Computed values

MoNi₂Ge₃ (Pmc2₁, #26), Bi_Ge center (next to 4 Mo and 2 Ni), site fraction 1/12 by MS1 => DOS within ~0.4 eV of E_F 0.342 states/eV per atom
Fe₁₂Hf₂P₇ (P-6, #174), Zr_Hf center (18-fold site), site fraction 1/4 by BEEF-vdW => DOS within ~0.4 eV of E_F 0.778 states/eV per atom, electron spin polarization in an energy window around E_F 7.98 %, net magnetic moment of the simulation cell (spin only) 1.874 Bohr magnetons, largest atomic spin magnetic moment 0.917 Bohr magnetons
Cr₂LiIO₆ (R3, #146) by vdW-DF-cx => magnetization M 0.60 μB per atom
CuSiAsS (R3m, #160), (11-20) facet, 3.8-Å-thick slab by DFT-LDA => electron affinity 4.28 eV
Mg3Gd (Fm-3m), (110) surface, 5.1 Å film by optB86b-vdW+U+SOC (remark: not the ground state) => DOS within ~0.2 eV of E_F 0.891 states/eV per atom, largest atomic spin magnetic moment 6.975 Bohr magnetons, largest single-atom μ_orb (magnitude) 0.020 Bohr magnetons
Co₄La₂SiGeN₂ (Amm2, #38) by DFT (PBEsol) => V/N 13.8 Å^3/atom
Zn₃AuMg₄ (R-3m, #166), Pd_Au center, site fraction 1/4 by r2SCAN meta-GGA => cell length a 4.603 Å, unit-cell edge length c 22.48 Å, ⟨d⟩ from the doped site to its 8 NNs 2.776 Å, per-atom volume change ΔV/V_0 -0.790 %
BaPdAgSb2 (P4/nmm), neutral Ba vacancy, 30-atom cell by OFR2 => DOS within ~0.4 eV of E_F 0.430 states/eV per atom
Fe₅Ge (P-3m1, #164) by r2SCAN meta-GGA (remark: doubtful) => formation energy from the elements -0.05 eV per atom
In₆P₂As₃Sb (P2/m, #10), neutral Va_P center, supercell size: 24 atoms, reference: pure elements by PET-OMAD-S (machine-learned potential) => defect formation enthalpy ΔH_f 0.22 eV
bcc silver by DFT (PBEsol) (remark: doubtful: two programs disagree under PBEsol) => 589 nm extinction coefficient 2.530, refractive index at 193 nm 1.144, 193 nm extinction coefficient 1.047; vs expt.: Ag (Fm-3m): refractive index = 0.13 (at 633 nm)
Bi2S3O12 (C2/c), Ge substituting for Bi, 1 in 4 by DFT (PBEsol) (remark: doubtful: differences from other cells or methods may come from unequal k-meshes, smearings or other settings) => largest atomic spin magnetic moment 0.205 Bohr magnetons
Ag₂RhSr₄ (C2/m, #12), (110) facet, 8.8-Å-thick slab by r2SCAN+rVV10 (remark: doubtful: it includes the strain energy of another functional's geometry) => surface formation energy 0.72 J/m²
Y2ScNiCu2Al3 (Amm2), neutral Cu vacancy, 36-atom cell by HSE06 hybrid DFT => DOS within ~0.4 eV of E_F 0.555 states/eV per atom
Ga4TeSeS2, As substituting for Se in a sheet, 1 in 4 by r2SCAN meta-GGA => net magnetic moment of the simulation cell (spin only) 1 Bohr magnetons, largest atomic spin magnetic moment 0.262 Bohr magnetons
HgIn₆Te₄ (P-1, #2), (110) facet, 12.1-Å-thick slab by HSE12 => calculated band-gap energy 0.00 eV